DFT results

* an O vacancy with 2 N in place of 2 O beside it near the interface of amorphous HfO2 on amorphous In2O3, 6.5 Å into the amorphous In2O3 from interface 1: HISS (remark: one site in one model; one charge is only metastable; the glass itself may hold the carrier; involves a charge at which two N have bonded as N2 or its anion; the defect moves or rebonds away from this site; includes a wider rearrangement of the stack; the same calculation in HSE06 missed its lab check) Et − Ev (+5/+4), a-In2O3 3.01 eV